DFT results

| formula | case | functional | remark | result |
|---|---|---|---|---|
| Si(100)-(2×1) passivated with one H per dimer atom (two per dimer) | etch step (*Ge)(*Si)(*SiH)SiF + HF(g) + H2O(g) → (*Ge)(*SiH)SiF2 + *SiH + H2O(g) (HF breaking the Si-Si back bond, with H2O as the proton's relay; Ge in place of one of the site's Si neighbours), 1.18 nm² supercell | r²SCAN+rVV10 | this method missed its lab check on barriers; a higher saddle may lie on the way; the saddle covers only a later part of the step; the saddle covers only part of the step | reverse activation energy from the adsorbed products 1.53 eV |
| amorphous SiO2 with 4.1 Si-CH3 per nm² | etch step (*O)3Si(CH3) + HF(g) + NH3(g) → (*O)3SiF + CH4(g) + NH3(g) (HF replacing CH3, with NH3 as the proton's relay), at the Si that starts bonded to O at 1.61, O at 1.64, O at 1.66 and C at 1.84 Å, whose 1.84 Å bond breaks, 1.45 nm² cell | r²SCAN+rVV10 | this method missed its lab check on barriers; a higher saddle may lie on the way; may include the release of crowding strain; one patch of a glass that a learned potential made; one site of one small amorphous model; the saddle covers only a later part of the step; the saddle covers only part of the step | reverse activation energy relative to the adsorbed products 2.51 eV |
| bare β-Si3N4(0001) | reaction Si2Cl6 → SiCl3* + SiCl3* (dissociative adsorption; SiCl3 = trichlorosilyl), cell area 1.50 nm² | HSE06-D3(BJ)//r²SCAN+rVV10 | r2SCAN+rVV10 missed its lab check on barriers; other bonds change too | ΔE‡_rev 3.69 eV |
| hydroxylated anatase-phase TiO2(001) at a terminal OH density of 4.7 nm⁻² | etch step *Ti + *OH + HCl(g) + H2O(g) → *Ti-Cl + H2O(g) + H2O(g) (HCl turning OH into H2O, with H2O as the proton's relay), 1.28 nm² supercell | r²SCAN+rVV10 | not checked against measurements; a barrierless path may exist; a higher saddle may lie on the way; the saddle covers only a later part of the step; the saddle covers only part of the step | reverse activation energy from the adsorbed products 0.47 eV |
| C dangling bond (backed by three Si, a C adatom over a second-layer C) near the interface of nitrided SiO2 on the polar faces of 4H-SiC | 0.5 Å into the amorphous SiO2 from interface 1, the Si face, (0001), of 4H-SiC against nitrided SiO2, total charge +1, reaction: C-H + H in a bond of the channel → bare C + H2 | r²SCAN | one path at one site in one model; the bonds that change differ from those named; an end point may not be fully relaxed; more than one step, with one saddle converged; the path dips below its end; the same calculation in HSE06 missed its lab check | activation energy for the reverse reaction, Ea,r 1.27 eV |
| unsaturated Si bond on an Si atom bonded to one Ge, one O and one Si near the interface of HfO2/SiO2 on Si0.75Ge0.25(001) with the in-plane lattice constant of Si | 0.6 Å into the Si0.75Ge0.25 from interface 1, the upper (001) face of Si0.75Ge0.25 against SiO2, total charge +1, reaction: Si-H → bare Si + H in a nearby bond | HSE | one path at one site in one model; this method missed its lab check | activation energy for the reverse reaction, Ea,r 0.79 eV |
| O3≡Ge• dangling bond near the GeO2/Ge(001) interface | 3.7 Å into the amorphous GeO2 from interface 2, total charge 0, reaction: Ge• + NH3 → Ge-NH2 + H | r²SCAN+rVV10 | one path at one site in one model; the bonds that change differ from those named; an end point may not be fully relaxed; the end is hardly a minimum; the products have a lower arrangement; not checked against measurements | activation energy for the reverse reaction, Ea,r 0.00 eV |
| otherwise hydrogen-covered silicon (001)-(2×1) surface with SB steps in the nonrebonded configuration | reaction CH3* + H* → CH4(g) (recombinative desorption) at two neighbouring atoms of a step's edge (Si-CH3 and Ge-H), 4.73 nm² supercell | RPBE//r²SCAN+rVV10 | r2SCAN+rVV10 missed its lab check on barriers; a spin crossing wasn't calculated; a state with two lone dangling bonds may have a lower, spin-polarized form; its electronic state is in doubt | reverse activation energy from the adsorbed products 1.35 eV |
| clean (0001)-oriented α-Al2O3 slab | etch step (*F)2(*O)3AlF → the surface without it + AlF3(g) (AlF3 leaving; once the site has reacted with 3 HF), 1.37 nm² supercell | ωB97M-V//r²SCAN+rVV10 | not checked against measurements; it's only for a move to another site; other bonds change too; the saddle may be that of another motion | reverse activation energy from the adsorbed products 2.55 eV; overall barrier including desorption (largest rise from any state to a later one) 5.97 eV |
| Ge(100)-(2×1), with one H on each dimer atom | etch step (*Ge)GeF3 + HF(g) + H2O(g) → *GeH + GeF4(g) + H2O(g) (HF breaking the last Ge-Ge back bond, with H2O as the proton's relay; once the site has reacted with 2 HF), 1.28 nm² cell | HSE06-D3(BJ)//r²SCAN+rVV10 | r2SCAN+rVV10 missed its lab check on barriers; may include the relief of strain in an etched pit | reverse activation energy relative to the adsorbed products 1.16 eV |
| Si(001) surface covered with SiO2 | Si dangling bond (backed by three Si, a model of the Pb1 centre) near the interface, 0.6 Å into the Si from interface 2, total charge 0, reaction: Si-H + NH3 → Si-NH2 + H2 | RPBE | one path at one site in one model; an end point may not be fully relaxed; more than one step, with one saddle converged; not checked against measurements | activation energy for the reverse reaction, Ea,r 1.44 eV |
| ordinary near-interfacial Si–Si bond in a SiO2-on-Si0.75Ge0.25(001) stack (Si0.75Ge0.25 strained to a∥ = a_Si) | 1.6 Å into the Si0.75Ge0.25 from interface 1, total charge 0, reaction: Si-Si + HF → Si-F + H-Si | HISS | one path at one site in one model; the products have a lower arrangement; not checked against measurements | activation energy for the reverse reaction, Ea,r 1.82 eV; reaction energy 0.44 eV |